* monoclinic Co3TlInO8 in No. 8: LDA density of states within about 0.4 eV of the Fermi level 0.686 states/eV per atom, spin polarisation near the Fermi level -26.09 %
* tetragonal Sc5SiTe4 in No. 87: r2SCAN volume 24.7 Å³/atom